Simulation summary

Hf3S4Se2 (P3m1) | rVV10 | effective mass of electrons: 0.63 m0
Ta6CN2 (P312) | PET-OMAD-S (machine-learned potential) (remark: without LO-TO splitting) | ω_max(Γ): 693 1/cm
Hf4TaW3Si4 (I-42m) | DFT-HSE06 (remark: without LO-TO splitting) | ω_max(Γ): 380 1/cm
Ba2La4S7O (R3m) | DFT-HSE06 (remark: doubtful: it includes the strain energy of another functional's geometry) | mixing enthalpy with respect to Fd-3m BaLa2O4 and Fd-3m BaLa2S4: 29.26 meV per atom